DFT results

formula & symmetry & system & functional & electronic DOS in a window of about ±0.4 eV centered on the Fermi energy [states/eV per atom] \\
\hline
niobium(II) sulfide & P3m1 & vanadium on the niobium site, site fraction 1/18 & r2SCAN+D3(BJ) & 0.575 \\